{"compound": "tetragonal TbOs4B4", "space_group": "P4_2/n", "method": "r2SCAN+rVV10", "bulk modulus [GPa]": 281}
{"compound": "Ca3NdTbTe2Se3", "space_group": "R3m", "method": "r2SCAN+rVV10", "bulk modulus [GPa]": 58}
{"compound": "TlBi3Te2I6", "space_group": "Pc", "method": "r2SCAN+rVV10", "bulk modulus [GPa]": 16}
{"compound": "tetragonal Sr2AgSc2Ge2VO12", "space_group": "I4_1/acd", "method": "DFT (PBEsol)", "bulk modulus [GPa]": 113}
{"compound": "monoclinic ordered Hg0.5Cd0.25Zn0.25Se0.25S0.75", "space_group": "P2_1", "method": "r2SCAN+rVV10", "bulk modulus [GPa]": 61}
{"compound": "cubic MgBe3O4", "space_group": "P-43m", "method": "r2SCAN meta-GGA", "bulk modulus [GPa]": 191}
{"compound": "CrFe3Si4", "space_group": "R3", "method": "r2SCAN meta-GGA", "bulk modulus [GPa]": 191}
{"compound": "tetragonal Ca2Pd12Cd2BN", "space_group": "P-4m2", "method": "r2SCAN meta-GGA", "bulk modulus [GPa]": 143}